Calculated properties

## PtBaLi₂ (Pmmn), start: r²SCAN
G0W0@r2SCAN results
τ_e at 2 eV (G₀W₀): 3.2 fs
electron IMFP at 2 eV (G0W0): 1.03 nm
electron IMFP at 5 eV (G0W0): 0.4 nm

## ordered ZnTe₀.₅S₀.₅ (P4̄m2)
DFT-HSE06 results
magnetic moment per atom: 0.00 Bohr magnetons per atom